Calculated properties

| compound | theory | valence band lineup (La2O2Te measured from SnO2) [eV] | conduction band lineup (La2O2Te measured from SnO2) [eV] |
|---|---|---|---|
| tetragonal La2O2Te (101)/tetragonal SnO2 (110) heterojunction | r2SCAN+rVV10 with HSE06 band edges | 3.49 | 3.26 |